Simulation summary

We ran rev-vdW-DF2//r2SCAN+rVV10 on the reaction N-H* + MoCl5 → N-MoCl4* + HCl at a full inhibitor layer of pivalic acid (bound by tBuCOOH + NH2* → C5H9O2* + NH3; 3.4 per nm²), less one molecule per cell, on a-Si3N4 surface bearing 4.3 NH2 groups and 4.3 NH groups per nm² (1.16 nm² cell) (remark: not checked against measurements; its edge-sharing tetrahedra may be unusually reactive; one patch of a glass that a learned potential made; the slab has a lower form) and found that its E(separated products) − E(separated reactants) is 0.19 eV. We ran LAK + Landauer transport on the CsCl-type NiAl Σ3 (112)[1-10] symmetric tilt boundary with Si replacing Al (4.98 solute atoms per nm²) (remark: the same calculation in r2SCAN missed its lab check on pure metals' clean boundaries; may not be converged) and found that its solute contribution to the specific grain boundary resistance is 0.097 fΩ m², its ASR (area-specific resistance) is 0.403 fΩ m², its average electron reflection coefficient is 29.6 % and its Landauer conductance per unit cross-sectional area is 0.7354 ×10¹⁵ S/m².